DFT results

Within r²SCAN + Kubo-Greenwood on PBEsol geometries, randomly placed Pd vacancies in Pd2Si (P-62m) (3.2 per 100 lattice sites, or 5% of the Pd sites, atoms at rest, averaged over directions) (remark: not checked against measurements; the extrapolation to zero broadening is over 20% unsure; part may come from the host's own distortion) is found to have a residual electrical resistivity of 26.2 μΩ·cm and a specific residual resistivity of the defects ρ<sub>0</sub>/c of 8.3 μΩ cm per % of sites.
Within PBE0-D3(BJ)/SMD//B3LYP-D4, the aqueous cleavage of the Si-O bond of SiF3-OSi(OH)3 (a cluster model of SiO2) by NH2OH (by its O) (3 further explicit waters, etchant at 1 mol/L, associative path) (remark: this method missed its lab check) is found to have a G<sub>rel</sub> of the reactant complex (RC) at 25 °C, with the infinitely separated reactants set to zero of 7.9 kJ/mol, a ΔG<sub>TS1</sub> referenced to the separate reactants (Si–O bond making and H transfer, T = 25 °C) of 19.0 kJ/mol, a free-energy difference at 25 °C (first intermediate, an adduct, minus separated reactants) of -22.7 kJ/mol, a Gibbs free energy of TS2 (Si–O bond formation) relative to the separated reactants at 25 °C of 5.7 kJ/mol, a ΔG(separated reactants → adduct Int2) at 25 °C of -11.4 kJ/mol and a free-energy change from the separated reactants to the third transition state at 25 °C (breaking of the Si-O bond and transfer of 2 H) of 25.3 kJ/mol.